{"formula": "Al2Ga3InN6", "sg": "C222, orthorhombic", "case": "under biaxial strain of -3% in the (001) plane, other dimensions fixed", "xc": "PET-OMAD-S (machine-learned potential)", "ΔE vs. the undeformed cell [meV/atom]": 27.33, "mean in-plane stress σ_∥ (positive = tensile) [GPa]": -13.32}
{"formula": "SrCaMg2Cu4", "sg": "P4/mmm", "case": "+1% uniaxial strain along [100]", "xc": "PET-OMAD-S (machine-learned potential)", "ΔE vs. the undeformed cell [meV/atom]": 0.165, "uniaxial stress σ (positive in tension) [GPa]": 0.287}
{"formula": "OsRuZr8", "sg": "P-1, triclinic", "case": "+0.8% [001] uniaxial strain", "xc": "PET-OMat-S (machine-learned potential)", "ΔE vs. the undeformed cell [meV/atom]": 0.562, "uniaxial stress σ (positive in tension) [GPa]": 1.063}
{"formula": "Ni7W", "sg": "P-6m2, hexagonal", "case": "-1.5% [1-100] uniaxial strain", "xc": "PET-OMat-S (machine-learned potential)", "ΔE vs. the undeformed cell [meV/atom]": 2.081, "uniaxial stress σ (positive in tension) [GPa]": -3.897}
{"formula": "CuPd2Zr", "sg": "I4/mmm, tetragonal", "case": "under biaxial strain of -4.5% in the (110) plane, other dimensions fixed", "xc": "EAM (force field)", "remark": "doubtful: it relaxed to a cell whose proportions differ from the given one's by over 8%", "ΔE vs. the undeformed cell [meV/atom]": 83.89, "mean in-plane stress σ_∥ (positive = tensile) [GPa]": -21.05}
{"formula": "β-HgS", "sg": "F-43m", "case": "+3.6% uniaxial strain along [110]", "xc": "PBEsol", "ΔE vs. the undeformed cell [meV/atom]": 4.531, "uniaxial stress σ (positive in tension) [GPa]": 1.653}
{"formula": "C6Nb3Si2W", "sg": "P3m1, trigonal", "case": "shear strain of +3% between the [11-20] and [0001] directions", "xc": "PBEsol", "ΔE vs. the undeformed cell [meV/atom]": 1.203, "τ_shear [GPa]": 1.079}
{"formula": "HfSiO4", "sg": "I41/amd", "case": "+1% uniaxial strain along [001]", "xc": "r2SCAN", "ΔE vs. the undeformed cell [meV/atom]": 1.239, "uniaxial stress σ (positive in tension) [GPa]": 3.957}